{"formula": "Al5Fe6Mn", "sg": "Cmmm, No. 65", "case": "(010)-oriented surface, 6.0 Å thick film", "xc": "SCAN+rVV10", "net spin moment [Bohr magnetons per atom]": 1.25}
{"formula": "NiScC2", "sg": "P4/nmm, No. 129", "case": "(100)-oriented surface, 5.0 Å thick film", "xc": "r2SCAN", "surface energy [J/m2]": 2.21}
{"formula": "WRh3", "sg": "P63/mmc", "case": "Pb substituting for W, 1 in 6", "xc": "r2SCAN+SOC", "near-Fermi-level density of states (DOS, window half-width ≈ 0.4 eV) [states/eV per atom]": 0.703}
{"formula": "Y5Ge3", "sg": "P63/mcm", "case": "Zr substituting for Y (8-fold site), 1 in 20", "xc": "optB88-vdW", "near-Fermi-level density of states (DOS, window half-width ≈ 0.4 eV) [states/eV per atom]": 0.675}